CsCuO (Cmcm), temperature: 300
functional: Boltzmann equation in PET-MAD, on a structure that the potential relaxed and DFT didn't
average lattice thermal conductivity at room temperature from the Boltzmann transport equation with a machine-learned potential: 1.21 W m-1 K-1
largest principal value of the lattice thermal conductivity tensor at room temperature (machine learning interatomic potential, phonon BTE): 2.15 W m-1 K-1
lowest principal lattice thermal conductivity (LTC) at room temperature from a phonon BTE calculation with a machine learning potential (MLP): 0.60 W m-1 K-1
ratio of maximum to minimum directional lattice thermal conductivity at room temperature from the Boltzmann transport equation with a machine learning interatomic potential: 3.58
κL,avg (300 K, isotopically pure, BTE, MLIP): 1.22 W m-1 K-1
average fractional linewidth Γ/ω at room temperature from the phonon BTE with an ML potential: 6.67 %

LuMgGaO4 (R3m), temperature: 300
functional: Boltzmann equation in PET-MAD, on a structure that the potential relaxed and DFT didn't
average lattice thermal conductivity at room temperature from the Boltzmann transport equation with a machine-learned potential: 15.37 W m-1 K-1
largest principal value of the lattice thermal conductivity tensor at room temperature (machine learning interatomic potential, phonon BTE): 16.05 W m-1 K-1
lowest principal lattice thermal conductivity (LTC) at room temperature from a phonon BTE calculation with a machine learning potential (MLP): 14.02 W m-1 K-1
ratio of maximum to minimum directional lattice thermal conductivity at room temperature from the Boltzmann transport equation with a machine learning interatomic potential: 1.14
κL,avg (300 K, isotopically pure, BTE, MLIP): 15.45 W m-1 K-1
average fractional linewidth Γ/ω at room temperature from the phonon BTE with an ML potential: 1.90 %

copper gallium diselenide (CuGaSe₂) (P4̄m2), temperature: 300
functional: Boltzmann equation in PET-MAD, on a structure that the potential relaxed and DFT didn't
average lattice thermal conductivity at room temperature from the Boltzmann transport equation with a machine-learned potential: 7.51 W m-1 K-1
largest principal value of the lattice thermal conductivity tensor at room temperature (machine learning interatomic potential, phonon BTE): 7.83 W m-1 K-1
lowest principal lattice thermal conductivity (LTC) at room temperature from a phonon BTE calculation with a machine learning potential (MLP): 6.87 W m-1 K-1
ratio of maximum to minimum directional lattice thermal conductivity at room temperature from the Boltzmann transport equation with a machine learning interatomic potential: 1.14
κL,avg (300 K, isotopically pure, BTE, MLIP): 7.60 W m-1 K-1
average fractional linewidth Γ/ω at room temperature from the phonon BTE with an ML potential: 2.25 %

CeHf₇O₁₆ (P2), temperature: 300
functional: Boltzmann equation in PET-OMat, on a structure that the potential relaxed and DFT didn't
average lattice thermal conductivity at room temperature from the Boltzmann transport equation with a machine-learned potential: 5.87 W m-1 K-1
largest principal value of the lattice thermal conductivity tensor at room temperature (machine learning interatomic potential, phonon BTE): 6.63 W m-1 K-1
lowest principal lattice thermal conductivity (LTC) at room temperature from a phonon BTE calculation with a machine learning potential (MLP): 4.59 W m-1 K-1
ratio of maximum to minimum directional lattice thermal conductivity at room temperature from the Boltzmann transport equation with a machine learning interatomic potential: 1.44
κL,avg (300 K, isotopically pure, BTE, MLIP): 5.89 W m-1 K-1
average fractional linewidth Γ/ω at room temperature from the phonon BTE with an ML potential: 1.84 %

copper gallium telluride (CuGaTe₂) (I4̄2d), temperature: 300
functional: Boltzmann equation in PET-MAD, on a structure that the potential relaxed and DFT didn't
average lattice thermal conductivity at room temperature from the Boltzmann transport equation with a machine-learned potential: 12.22 W m-1 K-1
largest principal value of the lattice thermal conductivity tensor at room temperature (machine learning interatomic potential, phonon BTE): 12.25 W m-1 K-1
lowest principal lattice thermal conductivity (LTC) at room temperature from a phonon BTE calculation with a machine learning potential (MLP): 12.14 W m-1 K-1
ratio of maximum to minimum directional lattice thermal conductivity at room temperature from the Boltzmann transport equation with a machine learning interatomic potential: 1.01
κL,avg (300 K, isotopically pure, BTE, MLIP): 12.49 W m-1 K-1
average fractional linewidth Γ/ω at room temperature from the phonon BTE with an ML potential: 1.02 %
experiment: thermal conductivity 0.064 W/(cm K) (chalcopyrite)

ordered BeSe₀.₂₅S₀.₇₅ (P4̄3m), temperature: 300
functional: Boltzmann equation in PET-MAD, on a structure that the potential relaxed and DFT didn't
average lattice thermal conductivity at room temperature from the Boltzmann transport equation with a machine-learned potential: 68.92 W m-1 K-1
largest principal value of the lattice thermal conductivity tensor at room temperature (machine learning interatomic potential, phonon BTE): 68.92 W m-1 K-1
lowest principal lattice thermal conductivity (LTC) at room temperature from a phonon BTE calculation with a machine learning potential (MLP): 68.92 W m-1 K-1
ratio of maximum to minimum directional lattice thermal conductivity at room temperature from the Boltzmann transport equation with a machine learning interatomic potential: 1.00
κL,avg (300 K, isotopically pure, BTE, MLIP): 83.69 W m-1 K-1
average fractional linewidth Γ/ω at room temperature from the phonon BTE with an ML potential: 0.30 %

YAsO4 (I41/amd), temperature: 300
functional: Boltzmann equation in PET-MAD, on a structure that the potential relaxed and DFT didn't
average lattice thermal conductivity at room temperature from the Boltzmann transport equation with a machine-learned potential: 13.82 W m-1 K-1
largest principal value of the lattice thermal conductivity tensor at room temperature (machine learning interatomic potential, phonon BTE): 19.99 W m-1 K-1
lowest principal lattice thermal conductivity (LTC) at room temperature from a phonon BTE calculation with a machine learning potential (MLP): 10.73 W m-1 K-1
ratio of maximum to minimum directional lattice thermal conductivity at room temperature from the Boltzmann transport equation with a machine learning interatomic potential: 1.86
κL,avg (300 K, isotopically pure, BTE, MLIP): 13.84 W m-1 K-1
average fractional linewidth Γ/ω at room temperature from the phonon BTE with an ML potential: 1.16 %

molybdenum trioxide (MoO₃) (P2₁/c), temperature: 300
functional: Boltzmann equation in PET-MAD, on a structure that the potential relaxed and DFT didn't
average lattice thermal conductivity at room temperature from the Boltzmann transport equation with a machine-learned potential: 4.82 W m-1 K-1
largest principal value of the lattice thermal conductivity tensor at room temperature (machine learning interatomic potential, phonon BTE): 5.59 W m-1 K-1
lowest principal lattice thermal conductivity (LTC) at room temperature from a phonon BTE calculation with a machine learning potential (MLP): 4.00 W m-1 K-1
ratio of maximum to minimum directional lattice thermal conductivity at room temperature from the Boltzmann transport equation with a machine learning interatomic potential: 1.40
κL,avg (300 K, isotopically pure, BTE, MLIP): 4.85 W m-1 K-1
average fractional linewidth Γ/ω at room temperature from the phonon BTE with an ML potential: 2.02 %

titanium dioxide (TiO₂) (I4₁/amd), temperature: 300
functional: Boltzmann equation in PET-MAD, on a structure that the potential relaxed and DFT didn't
average lattice thermal conductivity at room temperature from the Boltzmann transport equation with a machine-learned potential: 8.26 W m-1 K-1
largest principal value of the lattice thermal conductivity tensor at room temperature (machine learning interatomic potential, phonon BTE): 9.99 W m-1 K-1
lowest principal lattice thermal conductivity (LTC) at room temperature from a phonon BTE calculation with a machine learning potential (MLP): 4.79 W m-1 K-1
ratio of maximum to minimum directional lattice thermal conductivity at room temperature from the Boltzmann transport equation with a machine learning interatomic potential: 2.09
κL,avg (300 K, isotopically pure, BTE, MLIP): 8.28 W m-1 K-1
average fractional linewidth Γ/ω at room temperature from the phonon BTE with an ML potential: 4.60 %
experiment: TiO2 (rutile, P42/mnm): thermal conductivity 6.7 W/(m K)

NaGaSnP₂ (P6₃mc), temperature: 300
functional: Boltzmann equation in PET-MAD, on a structure that the potential relaxed and DFT didn't
average lattice thermal conductivity at room temperature from the Boltzmann transport equation with a machine-learned potential: 5.95 W m-1 K-1
largest principal value of the lattice thermal conductivity tensor at room temperature (machine learning interatomic potential, phonon BTE): 8.14 W m-1 K-1
lowest principal lattice thermal conductivity (LTC) at room temperature from a phonon BTE calculation with a machine learning potential (MLP): 1.58 W m-1 K-1
ratio of maximum to minimum directional lattice thermal conductivity at room temperature from the Boltzmann transport equation with a machine learning interatomic potential: 5.16
κL,avg (300 K, isotopically pure, BTE, MLIP): 6.21 W m-1 K-1
average fractional linewidth Γ/ω at room temperature from the phonon BTE with an ML potential: 1.70 %

beryllium oxide (BeO) (Ima2), temperature: 300, grain: 20
functional: Boltzmann equation in PET-MAD, on a structure that the potential relaxed and DFT didn't
average lattice thermal conductivity at room temperature from the Boltzmann transport equation with a machine-learned potential: 41.22 W m-1 K-1
largest principal value of the lattice thermal conductivity tensor at room temperature (machine learning interatomic potential, phonon BTE): 57.04 W m-1 K-1
lowest principal lattice thermal conductivity (LTC) at room temperature from a phonon BTE calculation with a machine learning potential (MLP): 28.22 W m-1 K-1
ratio of maximum to minimum directional lattice thermal conductivity at room temperature from the Boltzmann transport equation with a machine learning interatomic potential: 2.02
κL,avg (300 K, isotopically pure, BTE, MLIP): 41.28 W m-1 K-1
average fractional linewidth Γ/ω at room temperature from the phonon BTE with an ML potential: 0.82 %
experiment: BeO (alpha, P63mc): thermal conductivity 2.72 W/(cm K) (300 K)

Lu₃BiMo₂O₁₂ (P2/c), temperature: 300
functional: Boltzmann equation in PET-MAD, on a structure that the potential relaxed and DFT didn't
average lattice thermal conductivity at room temperature from the Boltzmann transport equation with a machine-learned potential: 2.57 W m-1 K-1
κL,avg (300 K, isotopically pure, BTE, MLIP): 2.57 W m-1 K-1
average fractional linewidth Γ/ω at room temperature from the phonon BTE with an ML potential: 3.25 %
MLIP-BTE fraction of phonon thermal conductivity arising from intermode tunneling at room temperature: 19.40 %
four-phonon scattering fraction for heat-carrying phonons at room temperature (BTE, MLIP): 5.6 %
phonon mean free path at 50% cumulative lattice thermal conductivity at room temperature (BTE, machine-learning potential): 30.0 nm

Tl₄Al₃Ge₃O₁₂I (P4̄3n), temperature: 300
functional: Boltzmann equation in PET-MAD, on a structure that the potential relaxed and DFT didn't
average lattice thermal conductivity at room temperature from the Boltzmann transport equation with a machine-learned potential: 0.85 W m-1 K-1
largest principal value of the lattice thermal conductivity tensor at room temperature (machine learning interatomic potential, phonon BTE): 0.85 W m-1 K-1
lowest principal lattice thermal conductivity (LTC) at room temperature from a phonon BTE calculation with a machine learning potential (MLP): 0.85 W m-1 K-1
ratio of maximum to minimum directional lattice thermal conductivity at room temperature from the Boltzmann transport equation with a machine learning interatomic potential: 1.00
κL,avg (300 K, isotopically pure, BTE, MLIP): 0.85 W m-1 K-1
average fractional linewidth Γ/ω at room temperature from the phonon BTE with an ML potential: 5.58 %

SrCaHgAs₂ (Cmc2₁), temperature: 300
functional: Boltzmann equation in PET-MAD, on a structure that the potential relaxed and DFT didn't
average lattice thermal conductivity at room temperature from the Boltzmann transport equation with a machine-learned potential: 0.86 W m-1 K-1
largest principal value of the lattice thermal conductivity tensor at room temperature (machine learning interatomic potential, phonon BTE): 1.22 W m-1 K-1
lowest principal lattice thermal conductivity (LTC) at room temperature from a phonon BTE calculation with a machine learning potential (MLP): 0.53 W m-1 K-1
ratio of maximum to minimum directional lattice thermal conductivity at room temperature from the Boltzmann transport equation with a machine learning interatomic potential: 2.31
κL,avg (300 K, isotopically pure, BTE, MLIP): 0.86 W m-1 K-1
average fractional linewidth Γ/ω at room temperature from the phonon BTE with an ML potential: 3.79 %

Na2AgAuO4 (P2/m), temperature: 300
functional: Boltzmann equation in PET-MAD, on a structure that the potential relaxed and DFT didn't
average lattice thermal conductivity at room temperature from the Boltzmann transport equation with a machine-learned potential: 13.50 W m-1 K-1
largest principal value of the lattice thermal conductivity tensor at room temperature (machine learning interatomic potential, phonon BTE): 32.61 W m-1 K-1
lowest principal lattice thermal conductivity (LTC) at room temperature from a phonon BTE calculation with a machine learning potential (MLP): 2.84 W m-1 K-1
ratio of maximum to minimum directional lattice thermal conductivity at room temperature from the Boltzmann transport equation with a machine learning interatomic potential: 11.50
κL,avg (300 K, isotopically pure, BTE, MLIP): 13.55 W m-1 K-1
average fractional linewidth Γ/ω at room temperature from the phonon BTE with an ML potential: 2.57 %

Zn₂NI (Pna2₁), temperature: 300
functional: Boltzmann equation in PET-MAD, on a structure that the potential relaxed and DFT didn't
average lattice thermal conductivity at room temperature from the Boltzmann transport equation with a machine-learned potential: 1.43 W m-1 K-1
largest principal value of the lattice thermal conductivity tensor at room temperature (machine learning interatomic potential, phonon BTE): 1.62 W m-1 K-1
lowest principal lattice thermal conductivity (LTC) at room temperature from a phonon BTE calculation with a machine learning potential (MLP): 1.25 W m-1 K-1
ratio of maximum to minimum directional lattice thermal conductivity at room temperature from the Boltzmann transport equation with a machine learning interatomic potential: 1.30
κL,avg (300 K, isotopically pure, BTE, MLIP): 1.54 W m-1 K-1
average fractional linewidth Γ/ω at room temperature from the phonon BTE with an ML potential: 7.08 %

Sn₈Ge (Immm), temperature: 300
functional: Boltzmann equation in PET-MAD, on a structure that the potential relaxed and DFT didn't
average lattice thermal conductivity at room temperature from the Boltzmann transport equation with a machine-learned potential: 3.59 W m-1 K-1
largest principal value of the lattice thermal conductivity tensor at room temperature (machine learning interatomic potential, phonon BTE): 4.69 W m-1 K-1
lowest principal lattice thermal conductivity (LTC) at room temperature from a phonon BTE calculation with a machine learning potential (MLP): 1.78 W m-1 K-1
ratio of maximum to minimum directional lattice thermal conductivity at room temperature from the Boltzmann transport equation with a machine learning interatomic potential: 2.64
κL,avg (300 K, isotopically pure, BTE, MLIP): 3.64 W m-1 K-1
average fractional linewidth Γ/ω at room temperature from the phonon BTE with an ML potential: 1.37 %

Hf₄TeO₁₁ (P1̄), temperature: 300
functional: Boltzmann equation in PET-MAD, on a structure that the potential relaxed and DFT didn't
average lattice thermal conductivity at room temperature from the Boltzmann transport equation with a machine-learned potential: 4.49 W m-1 K-1
largest principal value of the lattice thermal conductivity tensor at room temperature (machine learning interatomic potential, phonon BTE): 7.33 W m-1 K-1
lowest principal lattice thermal conductivity (LTC) at room temperature from a phonon BTE calculation with a machine learning potential (MLP): 2.78 W m-1 K-1
ratio of maximum to minimum directional lattice thermal conductivity at room temperature from the Boltzmann transport equation with a machine learning interatomic potential: 2.64
κL,avg (300 K, isotopically pure, BTE, MLIP): 4.50 W m-1 K-1
average fractional linewidth Γ/ω at room temperature from the phonon BTE with an ML potential: 2.28 %

Mg₃NiO₄ (Pm3̄m), temperature: 300
functional: Boltzmann equation in PET-OMat, on a structure that the potential relaxed and DFT didn't
average lattice thermal conductivity at room temperature from the Boltzmann transport equation with a machine-learned potential: 26.88 W m-1 K-1
largest principal value of the lattice thermal conductivity tensor at room temperature (machine learning interatomic potential, phonon BTE): 26.88 W m-1 K-1
lowest principal lattice thermal conductivity (LTC) at room temperature from a phonon BTE calculation with a machine learning potential (MLP): 26.88 W m-1 K-1
ratio of maximum to minimum directional lattice thermal conductivity at room temperature from the Boltzmann transport equation with a machine learning interatomic potential: 1.00
κL,avg (300 K, isotopically pure, BTE, MLIP): 28.08 W m-1 K-1
average fractional linewidth Γ/ω at room temperature from the phonon BTE with an ML potential: 1.23 %

MgZnNBr (Pbca), temperature: 300
functional: Boltzmann equation in PET-MAD, on a structure that the potential relaxed and DFT didn't
average lattice thermal conductivity at room temperature from the Boltzmann transport equation with a machine-learned potential: 1.19 W m-1 K-1
largest principal value of the lattice thermal conductivity tensor at room temperature (machine learning interatomic potential, phonon BTE): 1.35 W m-1 K-1
lowest principal lattice thermal conductivity (LTC) at room temperature from a phonon BTE calculation with a machine learning potential (MLP): 1.10 W m-1 K-1
ratio of maximum to minimum directional lattice thermal conductivity at room temperature from the Boltzmann transport equation with a machine learning interatomic potential: 1.22
κL,avg (300 K, isotopically pure, BTE, MLIP): 1.20 W m-1 K-1
average fractional linewidth Γ/ω at room temperature from the phonon BTE with an ML potential: 4.29 %

Cs₂NaGaOS₂ (P2₁/c), temperature: 300
functional: Boltzmann equation in PET-MAD, on a structure that the potential relaxed and DFT didn't
average lattice thermal conductivity at room temperature from the Boltzmann transport equation with a machine-learned potential: 0.44 W m-1 K-1
largest principal value of the lattice thermal conductivity tensor at room temperature (machine learning interatomic potential, phonon BTE): 0.55 W m-1 K-1
lowest principal lattice thermal conductivity (LTC) at room temperature from a phonon BTE calculation with a machine learning potential (MLP): 0.31 W m-1 K-1
ratio of maximum to minimum directional lattice thermal conductivity at room temperature from the Boltzmann transport equation with a machine learning interatomic potential: 1.79
κL,avg (300 K, isotopically pure, BTE, MLIP): 0.44 W m-1 K-1
average fractional linewidth Γ/ω at room temperature from the phonon BTE with an ML potential: 5.57 %

CuPd₂O₃ (Cccm), temperature: 300
functional: Boltzmann equation in PET-MAD, on a structure that the potential relaxed and DFT didn't
average lattice thermal conductivity at room temperature from the Boltzmann transport equation with a machine-learned potential: 34.34 W m-1 K-1
largest principal value of the lattice thermal conductivity tensor at room temperature (machine learning interatomic potential, phonon BTE): 40.10 W m-1 K-1
lowest principal lattice thermal conductivity (LTC) at room temperature from a phonon BTE calculation with a machine learning potential (MLP): 26.54 W m-1 K-1
ratio of maximum to minimum directional lattice thermal conductivity at room temperature from the Boltzmann transport equation with a machine learning interatomic potential: 1.51
κL,avg (300 K, isotopically pure, BTE, MLIP): 35.99 W m-1 K-1
average fractional linewidth Γ/ω at room temperature from the phonon BTE with an ML potential: 0.80 %

CuCdPtGeO6 (Pmma), temperature: 300
functional: Boltzmann equation in PET-MAD, on a structure that the potential relaxed and DFT didn't
average lattice thermal conductivity at room temperature from the Boltzmann transport equation with a machine-learned potential: 12.64 W m-1 K-1
largest principal value of the lattice thermal conductivity tensor at room temperature (machine learning interatomic potential, phonon BTE): 18.38 W m-1 K-1
lowest principal lattice thermal conductivity (LTC) at room temperature from a phonon BTE calculation with a machine learning potential (MLP): 7.68 W m-1 K-1
ratio of maximum to minimum directional lattice thermal conductivity at room temperature from the Boltzmann transport equation with a machine learning interatomic potential: 2.39
κL,avg (300 K, isotopically pure, BTE, MLIP): 12.89 W m-1 K-1
average fractional linewidth Γ/ω at room temperature from the phonon BTE with an ML potential: 1.47 %

KZnGaAl2P4 (P3m1), temperature: 300
functional: Boltzmann equation in PET-MAD, on a structure that the potential relaxed and DFT didn't
average lattice thermal conductivity at room temperature from the Boltzmann transport equation with a machine-learned potential: 12.72 W m-1 K-1
largest principal value of the lattice thermal conductivity tensor at room temperature (machine learning interatomic potential, phonon BTE): 18.00 W m-1 K-1
lowest principal lattice thermal conductivity (LTC) at room temperature from a phonon BTE calculation with a machine learning potential (MLP): 2.15 W m-1 K-1
ratio of maximum to minimum directional lattice thermal conductivity at room temperature from the Boltzmann transport equation with a machine learning interatomic potential: 8.38
κL,avg (300 K, isotopically pure, BTE, MLIP): 13.27 W m-1 K-1
average fractional linewidth Γ/ω at room temperature from the phonon BTE with an ML potential: 0.72 %